Computed values

With r²SCAN, we obtain for Li2PtH2 (space group I4/mmm) a room-temperature resistivity of 9 μΩ-cm.

With PBEsol, we obtain for Ra₂IrH₄ (space group I4/mmm) a room-temperature resistivity of 16 μΩ-cm.

Calculations on Ti₂VFe₄Al (space group P4/mmm) with PBEsol yield a room-temperature resistivity of 18 μΩ-cm.

Calculations on YAlSi (space group P6₃/mmc) with PBEsol yield a room-temperature resistivity of 22 μΩ-cm.

Calculations on La₂TlH₂ (space group I4/mmm) with r²SCAN yield a room-temperature resistivity of 54 μΩ-cm.

Calculations on ScZr₂ON₂ (space group I4/mmm) with PBEsol yield a room-temperature resistivity of 16 μΩ-cm.

Calculations on NaAu4Zn2 (space group I4/mmm) with PBEsol yield a room-temperature resistivity of 7 μΩ-cm.

With PBEsol, we obtain for ThMgSn (space group I4/mmm) a room-temperature resistivity of 23 μΩ-cm.